Simulation summary

Formula; Symmetry; System; Functional; Remark; Result
trigonal SnTi2Te6; P-31m; -; HSE06+D3(BJ); -; near-Fermi-level density of states (DOS, window half-width ≈ 0.2 eV) 0.403 states/eV per atom
rhombohedral Mg2STe; R3m; +1.5% (0001) biaxial strain; DFT (PBEsol); -; volume 28 A^3/atom
cubic La3SnO; Pm-3m; +0.8% (001) biaxial strain; AM05; -; "near-Fermi-level density of states (DOS, window half-width ≈ 0.2 eV) 0.971 states/eV per atom; strain-induced change in total energy 1.401 meV per atom; direction-averaged in-plane stress σip (positive for tension) 1.204 GPa"
hexagonal YAu4Sn; P6/mmm; -; r2SCAN+SOC; -; volume 21 A^3/atom
orthorhombic Ba2AlAu; Amm2; -; r2SCAN meta-GGA; -; formation energy -0.5 eV/atom
orthorhombic TiPdAg2; Pmmn; -; EAM (force field); -; "Hill shear modulus 34.52 GPa; VRH Young's modulus 95.07 GPa; ν_VRH 0.377; aggregate compressional wave velocity VP 4.371 km/s; vt (polycrystal) 1.943 km/s; elastic Debye temperature θD 254.9 K"
tetragonal GeS2; P42/nmc; shear strain of +3.6% between the [100] and [001] directions; rev-vdW-DF2; -; "strain-induced change in total energy 1.060 meV per atom; shear stress 0.415 GPa"
NiAl4Si; P4/mmm; -; SCAN+rVV10; -; formation energy -0.3 eV/atom
tetragonal LaCuSi3; I4mm; -; DFT-LDA; doubtful: it includes the strain energy of another functional's geometry; formation energy -0.5 eV/atom
tetragonal Mg3Zn2O5; I4/mmm; -; HSE06 hybrid DFT; -; calculated smallest direct gap 4.870 eV
MgCdCuInSe4; Cm; -; MACE-MPA-0 (machine-learned potential); -; volume 27 A^3/atom
monoclinic N2S3O2; C2/c; -; r2SCAN+D3(BJ); without LO-TO splitting; maximum zone-center phonon frequency (no LO-TO splitting) 1209 1/cm
hexagonal Ni2Ge; P63/mmc; -2% (0001) biaxial strain; HSE06 hybrid DFT; -; lowest ω_opt(Γ) (< 0 if imaginary) 80.49 1/cm
tetragonal Y3Pd2Al; P4/mmm; -; HSE06 hybrid DFT; -; formation energy -0.8 eV/atom
monoclinic Cd7Se2Te5; C2/m; -; DFT (PBEsol); without LO-TO splitting; maximum zone-center phonon frequency (no LO-TO splitting) 135 1/cm
orthorhombic RbAu2PSe4; I222; -; r2SCAN-L; -; electron band mass 0.90 mₑ